Simulation summary

r2SCAN run on TiMo2NiP4 [P-3m1, no. 164] finished: mean Bader basin volume (Ti) = 9.8 Å³, mean Bader basin volume (Mo) = 13.7 Å³, mean Bader basin volume (Ni) = 9.7 Å³, mean Bader basin volume (P) = 16.5 Å³